Calculated properties

SrNiRuO6 (C2) was studied in r²SCAN+U, where its valence-band hole effective mass at an angle of 4° to a equals 2.4 m_0, its hole effective mass along [010] equals 4.7 m_0 and its hole effective mass at 4° from the normal to the ab plane equals 9.2 m_0.
Rb2ReCl4F2 (C2/m) was studied in r²SCAN+rVV10, where its hole eff. mass (a direction) equals 3.4 m_0 and its hole effective mass along [010] equals 8.8 m_0.
NaOsCl6 (P42/m) was studied in r²SCAN+rVV10, where its effective mass of holes in the a–b plane equals 7.2 m_0 and its effective mass of holes in the c direction equals 12 m_0.
Within DFT-r2SCAN, glaserite-type thallium(I) molybdate (P-3m1) is found to have an effective mass of holes in the a–b plane of 2.7 m_0 and an effective mass of holes in the c direction of 1.5 m_0.
CsVO2(SeO3) (P21) was studied in DFT-r2SCAN, where its hole effective mass along [010] equals 15 m_0, its hole effective mass at 19° from the normal to the ab plane equals 23 m_0 and its valence-band hole effective mass at an angle of 19° to a equals 30 m_0.
Within DFT-r2SCAN, CsRbCdPb (P21/m) is found to have an effective hole mass 13° away from the [10−1] direction of 1.3 m_0, a hole effective mass along [010] of 2.7 m_0 and an effective hole mass 18° away from the [101] direction of 3.2 m_0.
Cs2BeHfS4 (Fddd) was studied in r²SCAN+rVV10, where its hole eff. mass (a direction) equals 0.72 m_0, its hole effective mass along [010] equals 1.9 m_0 and its effective mass of holes in the c direction equals 21 m_0.
Within r²SCAN+U+rVV10, CsMnCl3 (cesium manganese trichloride) (R-3m) is found to have an effective mass of holes in the a–b plane of 5.7 m_0.
Cr2(NH3)6(NH2)3I3 (P63/mmc) was studied in r²SCAN+rVV10, where its effective mass of holes in the c direction equals 20 m_0.
Within r²SCAN+U, YTiO3 (Cc) is found to have a hole eff. mass (a direction) of 24 m_0 and a hole effective mass along [010] of 37 m_0.
Within r²SCAN+rVV10, CdC10N2H8I2 (Cmmm) is found to have an effective mass of holes in the c direction of 0.30 m_0, a hole effective mass along [010] of 11 m_0 and a hole eff. mass (a direction) of 19 m_0.
Within r²SCAN+U+rVV10, Rb2LiTiCl6 (C2/m) is found to have a hole effective mass along [010] of 34 m_0 and an effective hole mass along a direction tilted 9° from the c axis of 38 m_0.
CeMnPuO6 (P42nm) was studied in r²SCAN+U, where its effective mass of holes in the a–b plane equals 2.5 m_0 and its effective mass of holes in the c direction equals 1.6 m_0.
Within r²SCAN+rVV10, SiSCl (P-1) is found to have a valence-band hole effective mass at an angle of 4° to a of 0.38 m_0, an effective hole mass 17° away from the [1−1−1] direction of 2.0 m_0 and an effective hole mass 12° away from the [01−1] direction of 6.6 m_0.
Na3Sc2USe6 (C2/m) was studied in DFT-r2SCAN, where its hole eff. mass (a direction) equals 3.1 m_0 and its hole effective mass along [010] equals 3.1 m_0.
Within DFT-r2SCAN, LiAgO2 (P42/mmc) is found to have an effective mass of holes in the a–b plane of 1.7 m_0.